First-principles data

- C₁₀H₁₅N₃OS (P-1, No. 2): r2SCAN+rVV10 modulus of the sulfur nuclear quadrupole coupling e²Qq/h 37.1 MHz, highest nuclear quadrupole resonance frequency of sulfur 20.3 MHz